[GGA-PBE] EuP2N4 (space group Ama2): net moment = 1.0 μB/atom